DFT results

Ce2Ni3Ru3B4 (space group P2/m) was studied in r2SCAN, where its largest atomic magnetic moment equals 0.57 Bohr magnetons, its volume magnetization μ$_{0M}$ equals 0.09 T, its absolute DOS spin polarization at E$_{F}$ equals 59 % and its energy of the lowest non-ferromagnetic order relative to the ferromagnetic state equals 7 meV per magnetic atom.

Within r2SCAN, Ag2MnSnTe4 (space group I-42m) is found to have a formation energy per atom of -0.27 eV/atom.

Within r2SCAN+rVV10, cubic In$_{2}$Ge$_{2}$O$_{7}$ (space group No. 227) is found to have a modulus of rigidity (G) of 101 GPa and a Young's modulus E of 265 GPa.

LaOSe (space group Cmce) was studied in HSE06, where its computed smallest direct band-gap energy E$_{g}$,dir equals 2.27 eV, its computed fundamental gap including spin–orbit effects equals 1.38 eV, its theoretical density equals 6.21 g/cm^3 and its formation energy with respect to competing phases equals 26 meV atom⁻¹.

Within r2SCAN, P4O7S (space group P-1) is found to have a high-frequency dielectric constant ε$_{∞}$ (r2SCAN) of 2.92.

monoclinic V$_{4}$Ra$_{3}$O$_{13}$ (space group No. 15) was studied in r2SCAN, where its magnetization M equals 0.00 μB/atom.

orthorhombic Y$_{2}$CaO$_{4}$ (space group No. 62) (carriers: both) was studied in HSE06 with spin-orbit coupling where it matters, at 300 K, where its electron density-of-states effective mass (HSE06) equals 0.92 m_e and its m*$_{DOS}$,h (HSE06) equals 3.51 m_e.

Nb2S (space group P4/nmm) was studied in r2SCAN+rVV10, where its modulus of rigidity (G) equals 61 GPa and its Young's modulus E equals 151 GPa.

orthorhombic InCdBr$_{3}$ (102) (space group No. 62) was studied in r2SCAN+rVV10, where its γ$_{surf}$ equals 0.22 J/m^2.

Within r2SCAN, orthorhombic Al$_{2}$Mn (space group No. 71) is found to have a mean energy for a set of vacant lattice sites of 1.77 eV.

Within r2SCANh, CaAg8Zn15Al8O32 (space group I-4) is found to have a computed fundamental gap including spin–orbit effects of 1.69 eV, a theoretical density of 5.56 g/cm^3 and a formation energy with respect to competing phases of 90 meV atom⁻¹.

The (100) surface of La4Sn2Sb (space group I-42d) was studied in r2SCAN, where its adsorption energy of the undissociated CH$_{4}$ molecule with the r²SCAN meta-GGA equals -0.19 eV.

Within a hydrogen-like model (on r2SCAN+rVV10's band mass), an interstitial aluminum atom in trigonal GeSb$_{4}$Te$_{7}$ (remark: a hydrogen-like estimate) is found to have a donor level below the CBM of 0.00 eV.

Within r2SCAN+rVV10, monoclinic PtTa$_{2}$Se$_{7}$ (space group No. 12) is found to have a modulus of rigidity (G) of 24 GPa and a Young's modulus E of 59 GPa.

Within a hydrogen-like model (on r2SCAN+rVV10's band mass), an interstitial copper atom in cubic AlIn$_{7}$Sb$_{8}$ (space group No. 216) (remark: a hydrogen-like estimate) is found to have a donor level below the CBM of 0.00 eV and an energy separation between the deepest defect level and the nearest band edge of 0.00 eV.

orthorhombic Ga$_{2}$Sc (space group No. 65) was studied in r2SCAN, where its modulus of rigidity (G) equals 60 GPa and its Young's modulus E equals 145 GPa.

Within r2SCAN+rVV10, orthorhombic ZnLiI$_{3}$ (130) (space group No. 36) is found to have a γ$_{surf}$ of 0.24 J/m^2.

Gd2Co2GaC (space group Immm) was studied in r2SCAN, where its V/N equals 17.2 Å³/atom.

kesterite-type ZnCu$_{2}$SiTe$_{4}$ was studied in the study of doping limits (r2SCAN, against HSE06's band edges), where its p-type doping limit relative to the valence band maximum equals -0.09 eV, its E$_{C}$ − E$_{F}$ at the n-type doping limit equals 0.82 eV and its lower of the n-type and p-type doping limits equals -0.09 eV.

A neutral missing lead atom in rhombohedral Bi$_{2}$Pb$_{4}$Te$_{7}$ (space group No. 166) was studied in r2SCAN+rVV10, where its vacancy-induced change in total magnetic moment equals 0.00 Bohr magnetons.

orthorhombic Nb$_{2}$SrO$_{4}$ (010) (space group No. 57) was studied in the study of adsorption in HSE06 (starting from r2SCAN's structures) (remark: at this coverage), where its ΔE_H* (HSE06) equals 0.32 eV.

Mn2SnCl6 (space group P-31m) was studied in r2SCAN+U+rVV10, where its largest atomic magnetic moment equals 4.49 Bohr magnetons, its volume magnetization μ$_{0M}$ equals 0.00 T and its energy of the lowest non-ferromagnetic order relative to the ferromagnetic state equals -2 meV per magnetic atom.

Within r2SCAN, trigonal Bi$_{2}$Sr$_{2}$S$_{5}$ (space group No. 164) is found to have a high-frequency dielectric constant ε$_{∞}$ (r2SCAN) of 7.48.

LaGeSe3 (space group P21/c) was studied in r2SCAN+rVV10, where its E$_{b}$ (hydrogenic acceptor) equals 72.9 meV, its acceptor Bohr radius equals 6.6 angstrom, its donor level depth E$_{C}$ − E$_{D}$ (hydrogenic model) equals 55.5 meV, its effective donor Bohr radius a$_{D}$ equals 8.4 angstrom and its static dielectric constant for point-charge screening equals 15.5.